{"compound": "thermal-mode ALD Rh on Rh(211) (precursor: Rh(CH2CHCH2)(CO)2, co-reactant: HCOOH)", "system": "doses: 10 Pa for 2 s then 100 Pa for 10 s, with 5 s purges", "method": "a mean-field microkinetic model on optB88-vdW//rev-vdW-DF2 (worse than guessing on published processes)", "remark": "this model missed its lab check; every site acts as a step edge in the model; the precursor already loosens a ligand as it lands; the model has no sink for the precursor's carbon, so any that stays limits growth; no sign that the precursor is stable", "ALD window upper limit (scan range 50–400 °C) [°C]": 325}